## monoclinic AgCdBi [C2/m, no. 12]
r2SCAN meta-GGA results
density of states within about 0.2 eV of the Fermi level: 0.212 states/eV per atom